Relaxed structures from a DFT study of Ga on Hf's site near the interface of amorphous HfO2 on amorphous InGa3Zn2O8

They can include metastable forms and reference structures, such as a clean host or a free molecule. Learned potentials proposed many of the starting structures, and made any amorphous part.

A periodic cell (Ga61Hf79In20O320Zn40, charge +2, net moment 1 μB), relaxed in HSE06:
520
Lattice="11 11 0 -11 11 0 0 0 25.96" pbc="T T T"
O -4.682 8.416 0.012
O 6.329 8.358 0.003
Ga 0.881 4.849 0.174
Ga 0.879 15.861 0.227
O 0.629 1.312 0.369
O 0.638 12.337 0.377
Ga -9.177 9.336 0.57
Ga 1.815 9.351 0.563
O 4.532 5.737 0.714
O -6.694 10.99 0.654
O 4.283 10.986 0.673
O 4.505 16.76 0.749
O 0.536 8.057 0.822
O 0.633 18.959 0.761
O -0.7 5.844 0.919
O -7.524 8.472 0.928
O 3.456 8.459 0.893
Zn -6.233 12.892 0.991
Zn 4.752 12.892 1.016
O -0.739 16.831 0.971
In -1.272 2.445 1.094
In -1.267 13.433 1.103
O -3.256 9.95 1.323
O 7.682 9.966 1.332
O 1.842 5.504 1.659
O -3.812 5.868 1.714
Zn -3.702 11.838 1.717
Zn 7.27 11.863 1.727
O 1.83 16.497 1.721
O -3.809 16.864 1.727
Zn -3.905 7.974 1.792
Zn 7.09 7.963 1.802
In -1.195 9.803 1.84
In 9.756 9.848 1.859
O -10.003 10.338 1.932
O 1.038 10.367 1.94
Ga -6.494 9.777 2.095
Ga 4.499 9.781 2.103
Ga -9.614 12.283 2.121
Ga 1.394 12.296 2.136
O -4.779 13.611 2.145
Zn -5.279 15.571 2.111
Zn 5.713 15.588 2.103
O -7.861 13.02 2.164
O 3.144 13.024 2.195
O 6.22 13.626 2.154
Ga 0.512 6.763 2.257
Ga 0.503 17.772 2.284
O -1.933 18.807 2.331
O 0.575 3.015 2.377
In 3.464 6.767 2.44
O -1.955 7.768 2.361
O 0.578 14.024 2.392
O -2.105 3.738 2.543
O -1.65 11.858 2.471
O 9.323 11.883 2.481
Ga -2.096 16.59 2.546
In 3.458 17.774 2.473
Ga -2.107 5.623 2.553
O -2.109 14.711 2.556
Zn 2.615 3.835 2.683
Zn 2.631 14.837 2.721
O 5.213 8.08 2.847
O -5.777 8.082 2.869
O -5.223 11.046 2.98
O 5.757 11.062 2.998
O 1.717 7.851 3.133
O 1.698 18.87 3.149
O 4.219 4.915 3.354
O -7.675 10.184 3.45
O 4.23 15.913 3.382
O -0.404 5.782 3.537
O 3.334 10.162 3.476
Zn -3.445 13.854 3.638
Zn 7.558 13.884 3.633
O -0.408 16.782 3.565
Ga -9.502 9.675 3.726
Ga 1.504 9.659 3.726
Zn -6.958 12.017 3.689
Zn 4.029 12.005 3.721
Ga 0.15 4.055 3.872
Ga 0.168 15.061 3.894
O -0.703 9.647 3.979
O -0.74 20.667 4.001
O -9.843 11.756 4.058
O 1.172 11.765 4.072
O -2.809 6.052 4.321
O -2.817 17.067 4.292
O 1.886 4.256 4.544
In -1.952 7.964 4.499
Ga -4.254 10.658 4.471
Ga 6.73 10.666 4.484
In -0.912 11.799 4.498
In 10.07 11.807 4.511
In -1.97 18.974 4.487
O 1.896 15.249 4.585
Ga -5.546 7.889 4.711
Ga 5.424 7.894 4.697
O -3.901 8.896 4.684
O 7.076 8.898 4.665
O 3.462 6.902 4.869
O -2.979 11.982 4.929
O 3.448 17.897 4.868
O -0.782 2.967 5.023
O 8.007 11.978 4.95
O -0.756 13.964 5.043
Ga 3.44 5.056 5.134
O -4.401 14.59 5.086
O 6.604 14.575 5.105
Ga 3.451 16.06 5.163
O -7.312 12.967 5.261
O 3.683 12.972 5.285
Ga -3.794 5.202 5.573
O 1.6 9.317 5.574
Ga -3.792 16.215 5.551
O 1.595 20.321 5.574
O -5.118 6.447 5.718
O 5.895 6.465 5.705
O 5.86 11.248 5.992
O -5.124 11.251 5.973
In -9.105 12.29 5.994
In 1.885 12.302 6.014
Ga 2.734 8.028 6.102
Ga 2.738 19.035 6.095
Zn -5.931 13.912 6.156
Zn 5.063 13.92 6.172
O -6.448 8.706 6.308
O 4.539 8.72 6.311
O -1.3 18.921 6.447
O -0.214 0.35 6.548
O -1.281 7.917 6.452
O -0.206 11.347 6.542
Zn 0.002 9.339 6.664
Zn -0.013 20.344 6.655
Ga -0.595 3.407 6.792
O 4.065 4.538 6.795
Ga -3.532 12.126 6.756
Ga 7.441 12.126 6.771
Ga -0.577 14.407 6.81
O 4.064 15.546 6.838
Ga -6.284 10.393 7.076
Ga 4.694 10.401 7.1
O 1.026 2.67 7.283
O -3.094 5.193 7.303
O -0.51 5.155 7.264
O 1.022 13.653 7.343
O -3.072 16.205 7.275
O -0.484 16.156 7.296
Zn -5.366 7.251 7.411
Zn 5.609 7.276 7.384
O -7.991 11.034 7.355
O 2.996 11.062 7.388
O -1.936 2.333 7.589
Ga -1.912 6.627 7.605
O -4.677 13.331 7.565
O -1.925 13.331 7.587
O 6.304 13.335 7.588
Ga -1.883 17.617 7.599
O 1.984 7.449 7.67
O 2.015 18.443 7.674
O -2.696 10.782 7.793
O 8.284 10.778 7.801
Zn 0.873 5.915 8.237
O -3.608 7.662 8.199
O 7.354 7.665 8.233
Ga -1.069 11.637 8.208
Ga 9.907 11.643 8.201
Zn 0.897 16.921 8.27
O -5.239 10.38 8.577
O 5.737 10.394 8.603
O 0.363 20.868 8.647
In -3.342 3.616 8.72
Ga 4.193 4.7 8.711
O 0.357 9.882 8.654
In -3.323 14.624 8.694
O 4.488 6.674 8.838
Ga -3.56 9.418 8.822
Ga 7.41 9.435 8.848
Ga 4.182 15.701 8.759
O -6.476 6.697 8.894
Ga -8.833 10.392 8.867
Ga 2.152 10.413 8.896
Zn 1.73 2.721 8.998
Zn -5.466 12.497 9.143
Zn 1.724 13.713 9.059
O -7.267 13.921 9.103
O -0.845 6.917 9.196
Zn 5.471 12.548 9.173
O 3.726 13.921 9.17
O -0.857 17.94 9.204
Ga 2.793 7.417 9.399
Ga 2.817 18.432 9.4
O -7.582 9.217 9.53
O 3.401 9.205 9.498
O -5.022 15.652 9.501
O 2.298 5.508 9.565
O 5.962 15.645 9.557
O 2.349 16.505 9.579
O -9.041 11.843 9.936
Ga -0.306 8.727 9.99
O 1.938 11.834 10.01
O -1.076 12.023 10.043
O 9.895 12.006 10.039
Ga -0.313 19.742 9.997
In 6.332 6.646 10.082
O -2.072 9.364 10.117
O 8.893 9.366 10.148
O -3.819 13.081 10.112
O 7.162 13.055 10.129
In -4.697 6.634 10.184
O -4.59 8.824 10.447
O -2.233 4.182 10.511
O 6.348 8.834 10.478
O -2.214 15.218 10.483
O 1.312 18.873 10.55
O 1.297 7.891 10.576
Ga -6.141 9.883 10.594
Ga 4.796 9.911 10.591
O 0.974 3.216 10.692
Ga -1.506 5.887 10.656
O -6.153 11.698 10.717
O 4.807 11.721 10.742
Ga -1.506 16.919 10.68
O 1.03 14.261 10.765
Ga 8.294 11.898 10.993
Ga -2.676 11.952 10.989
Zn 0.509 0.553 11.121
In -7.612 13.051 11.087
O -2.884 6.903 11.164
Zn 0.484 11.529 11.2
In 3.351 13.061 11.178
O -2.909 17.916 11.188
Ga 1.743 4.858 11.342
Ga 1.791 15.924 11.385
O 3.405 4.046 11.655
O -0.093 5.402 11.678
O 5.094 6.575 11.741
Ga -3.075 8.842 11.65
Ga 7.853 8.825 11.677
Zn 7.229 14.401 11.687
Zn -3.745 14.466 11.653
O -0.063 16.489 11.684
O 3.427 15.057 11.765
O 0.141 20.675 11.786
O -5.804 6.543 11.936
O 0.081 9.666 11.858
In -0.731 3.139 12.035
In -0.694 14.188 12.078
O -3.355 10.728 12.177
O 7.596 10.692 12.193
O -6.498 9.338 12.304
O 4.323 9.388 12.283
Ga 4.709 4.994 12.446
Ga 1.169 19.116 12.444
Ga 1.108 8.107 12.475
O 8.438 13.022 12.516
O -2.549 13.089 12.504
Ga 4.783 15.929 12.574
O 2.015 6.383 12.78
O 2.061 17.399 12.764
O 0.133 1.321 12.892
Zn 5.528 8.042 12.928
O -8.08 12.098 12.854
O 0.14 12.361 12.947
O 2.943 12.155 12.989
O -5.051 14.761 12.978
Zn -5.308 8.045 13.137
O 6.004 14.675 13.094
O 1.172 3.813 13.287
O -3.419 8.318 13.348
O -0.429 7.48 13.431
O 7.412 8.286 13.384
O 1.086 14.87 13.373
Zn -0.481 21.486 13.422
Zn -7.511 10.331 13.474
Zn -0.512 10.486 13.508
O -0.414 18.622 13.469
Zn 3.425 10.34 13.6
O -1.535 15.431 13.629
O -1.431 4.227 13.743
Hf 0.113 5.553 13.833
Hf 0.107 16.675 13.851
O 2.217 19.662 13.974
Hf 1.754 2.126 14.056
O 2.086 8.662 14.054
Hf -3.526 11.788 14.051
Hf 7.47 11.762 14.091
Hf 1.763 13.219 14.146
O 4.183 5.253 14.228
O 4.294 16.228 14.362
Zn -2.031 7.673 14.49
Zn -2.001 19.183 14.454
Hf 3.034 6.863 14.607
O 8.952 10.562 14.622
Hf 3.204 17.894 14.601
O 4.832 7.823 14.718
O -2.046 10.72 14.723
O -5.243 12.78 14.849
O -6.033 7.876 14.924
Hf -5.814 14.697 15.036
O 5.813 12.753 15.093
O 0.392 10.566 15.217
Hf 5.316 14.703 15.245
O 1.639 16.745 15.236
O 0.362 21.419 15.176
O 1.553 5.652 15.295
O -4.711 10.411 15.263
O 6.327 10.364 15.277
O -7.797 10.804 15.339
O 8.65 13.008 15.32
O -2.397 13.178 15.285
O -7.808 13.916 15.35
O 3.256 10.711 15.492
O 3.157 13.962 15.507
Hf -2.233 15.218 15.525
O -4.105 15.865 15.493
O -1.011 5.871 15.625
Hf -2.061 4.07 15.725
O -3.938 4.794 15.663
O -0.909 16.814 15.677
O 0.743 1.853 15.779
O 0.723 12.972 15.85
Hf 6.141 8.446 16.027
Hf -9.205 9.424 16.046
Hf 10.036 11.701 16.1
Hf -0.987 11.861 16.114
O -2.916 7.858 16.158
Hf 1.657 9.41 16.159
O -2.86 19.008 16.197
Hf -6.139 11.501 16.28
Hf -4.76 8.639 16.362
Hf 4.934 11.36 16.465
O 2.698 7.599 16.556
O 2.829 18.606 16.554
O 0.229 19.015 16.661
O 0.003 8.063 16.811
O -0.026 3.941 16.947
Hf 0.586 6.107 17.022
Hf 0.809 17.033 17.024
Hf 1.939 2.991 17.106
O -5.755 14.808 17.097
O 0.144 15.019 17.131
Hf 1.963 13.921 17.245
O 5.473 6.959 17.333
O 4.974 9.441 17.323
O 5.346 14.836 17.254
O -6.195 9.689 17.476
O 9.723 10.168 17.491
O -2.595 15.434 17.547
O -5.46 7.099 17.6
O -1.03 10.418 17.589
O -2.529 4.129 17.706
O -4.854 12.107 17.711
O -7.397 12.706 17.732
Hf -4.466 16.299 17.655
Hf -1.436 19.159 17.692
Hf -1.864 8.462 17.821
O -8.834 10.09 17.836
O -1.289 1.625 17.898
Hf -4.159 5.44 17.871
O 2.34 10.009 17.91
O 3.589 12.697 17.909
O -1.411 12.899 17.878
O 2.157 4.838 17.954
O -3.615 9.517 18.042
O 2.265 15.842 18.039
O 6.043 11.81 18.095
Hf -7.264 8.03 18.387
Hf 3.689 8.037 18.388
O 1.257 1.919 18.62
O 1.118 12.654 18.647
O -2.753 6.717 18.677
O 7.443 8.215 18.736
O -0.535 17.041 18.658
O -3.091 17.985 18.684
Hf -0.838 3.485 18.846
Hf -1.027 14.739 18.764
O -0.213 5.668 18.878
Hf -5.735 13.661 18.87
Hf 5.261 13.737 18.969
O 1.729 18.485 19.004
O 1.724 7.527 19.085
Hf -4.374 10.945 19.348
Hf 9.972 11.176 19.296
Hf -8.31 11.506 19.254
Hf -0.778 11.522 19.257
Hf 2.71 11.423 19.408
O -4.929 15.579 19.427
O 3.906 6.357 19.572
O -0.902 8.292 19.606
O 6.153 15.663 19.567
O -0.838 19.488 19.598
O 3.905 17.422 19.684
Hf 1.797 5.585 19.885
Ga 6.402 11.277 19.891
O -4.01 13.038 19.867
Hf 1.91 16.658 19.943
O -7.629 9.366 20.035
O 3.633 9.406 19.988
O -10.182 10.721 20.049
O -6.318 11.872 19.951
O 6.931 13.138 20.018
O 0.855 10.64 20.141
O 8.256 10.705 20.122
O -2.058 4.366 20.221
O -2.473 10.798 20.167
O 4.591 12.029 20.226
O 0.615 15.07 20.212
O -2.213 15.62 20.166
O 0.752 3.868 20.344
O -1.02 1.896 20.415
Hf -1.549 6.362 20.423
O -6.848 14.369 20.441
O -1.147 13.182 20.457
O 4.093 14.495 20.456
Hf 1.061 19.778 20.527
Hf 0.853 8.669 20.573
Hf -1.426 17.463 20.575
O -4.753 9.751 20.985
Hf 4.75 5.28 21.15
O -8.595 12.495 21.148
O 6.204 9.9 21.188
O 2.275 12.681 21.173
Hf 4.754 16.323 21.247
O 0.48 17.78 21.247
O 0.387 6.683 21.303
Hf -3.325 14.265 21.299
O -2.876 18.645 21.317
Hf -3.383 3.383 21.392
O -2.855 7.638 21.371
Hf 0.609 2.233 21.505
Hf 0.529 13.485 21.545
O 2.706 5.596 21.7
O 2.684 16.619 21.778
Hf 4.418 9.047 21.874
Hf -6.568 9.054 21.863
Hf -2.785 9.592 21.854
Hf 8.173 9.587 21.88
O -0.656 20.534 21.922
O -5.673 7.204 22.026
O 5.34 7.166 21.973
O -0.659 9.445 21.984
Hf -6.782 12.992 22.041
O -4.344 15.896 21.963
O -4.412 4.936 22.095
O 2.324 8.401 22.052
Hf 4.135 13.04 22.097
O 2.319 19.449 22.148
O -1.942 5.554 22.43
O -1.797 16.664 22.444
O -6.714 10.956 22.535
O 4.095 10.96 22.55
O -4.745 13.165 22.502
O 6.156 13.193 22.584
O -6.749 14.962 22.895
Hf -3.758 17.636 22.938
O -2.324 2.763 22.985
Hf -3.735 6.691 22.982
O -2.284 13.868 22.982
O 4.204 15.013 22.952
O 0.456 3.417 23.125
Hf 1.676 6.743 23.057
Hf 1.66 17.776 23.132
O 0.483 0.905 23.236
O 0.406 12.015 23.226
O 0.493 14.585 23.161
O 7.298 8.637 23.532
O -3.733 8.716 23.511
O 8.726 10.712 23.539
O -2.253 10.754 23.506
Hf -0.247 10.18 23.784
Hf -0.283 21.149 23.779
Hf -1.327 4.331 23.887
O 0.289 19.179 23.936
O 0.414 8.201 23.965
O -6.692 8.917 24.013
O 4.3 8.912 24.026
O -7.819 12.693 24.019
Hf -1.371 15.428 23.984
O 3.164 12.724 24.086
O 3.144 6.35 24.385
Hf -3.896 13.192 24.417
Hf 7.071 13.202 24.441
O 3.123 17.392 24.429
O 0.337 5.769 24.471
O -5.183 5.984 24.512
O 5.828 5.957 24.454
Hf -7.054 10.843 24.567
Hf 3.912 10.844 24.573
O 0.342 16.809 24.56
Hf 1.278 2.177 24.666
O -2.466 6.558 24.703
O -4.902 11.304 24.682
O 6.072 11.28 24.681
Hf 1.262 13.215 24.679
O -2.446 17.413 24.693
Hf 4.154 4.479 24.781
Hf 4.148 15.509 24.846
O -9.066 10.252 24.958
O 1.897 10.285 24.952
O -2.948 3.907 25.095
Hf -3.447 9.981 25.161
Hf 7.515 9.96 25.18
O -2.972 14.877 25.154
Hf -0.755 7.351 25.368
Hf 4.661 7.449 25.368
Hf -6.329 7.478 25.388
O -5.582 13.992 25.395
O 5.41 14.015 25.442
Hf -0.805 18.36 25.43
O -0.303 3.484 25.544
O 2.343 3.822 25.454
O -1.339 9.408 25.503
O 2.334 14.845 25.504
O -0.316 14.505 25.559
O -1.364 20.395 25.566
Zn -3.74 5.487 25.817
Zn -3.801 16.468 25.832
O -2.781 12.246 25.884
O 8.197 12.258 25.899
